Calculated properties

According to LAK ΔSCF on r²SCAN geometries, an In atom (neighbours O at 2.06, 2.07, 2.09 and 2.30 Å; H at 1.80 Å; nearest metal Zn at 2.98 Å; 1.8 Å from the defect) at an O vacancy holding one H (charge +1; as H on metal; the missing O was bonded to 2 In and 2 Zn; nearest metals In at 2.0 Å, Zn at 2.2 Å, In at 2.2 Å, Zn at 2.3 Å and Ga at 3.4 Å) in a-InGaZnO₄ at a low density of 5.24 g/cm³ (remark: not checked against measurements; a learned potential made the glass; without the cell's charged background, about 0.2 eV higher per unit of positive charge) has a ΔBE(In 3d) relative to the In mean in the defect-free film of -0.07 eV. At the HSE06 ΔSCF on r²SCAN geometries level, an In atom (with a share of the trapped electrons; neighbours O at 2.06, 2.25 and 2.33 Å; nearest metal In at 2.88 Å; 3.65 Å from the defect) at interstitial H (charge -1; as a hydroxyl; nearest metals Zn at 2.4 Å, Zn at 2.5 Å, In at 2.7 Å, Zn at 2.9 Å and Zn at 3.3 Å) in In-Ga-Zn oxide (amorphous, 5:1:6 metal atomic ratio) (remark: not checked against measurements; a learned potential made the glass; it may ionize in a larger cell; metals trap two of the electrons, and in HSE06 such forms are almost never as stable as charge +1; without the cell's charged background, about 0.2 eV higher per unit of positive charge) shows a ΔBE(In 3d) relative to the In mean in the defect-free film of -0.46 eV. According to HSE06 ΔSCF on r²SCAN geometries, an In atom (neighbours O at 2.08, 2.17, 2.24, 2.30 and 2.62 Å; H at 1.81 Å; nearest metal In at 3.21 Å; 1.81 Å from the defect) at an O vacancy holding one H (charge +1; as H on metal; the missing O was bonded to 4 In; nearest metals In at 2.0 Å, In at 2.5 Å, In at 2.6 Å, In at 3.0 Å and In at 3.7 Å) in non-crystalline In₂O₃ (remark: not checked against measurements; a learned potential made the glass; without the cell's charged background, about 0.2 eV higher per unit of positive charge) has a ΔBE(In 3d) relative to the In mean in the defect-free film of 0.41 eV.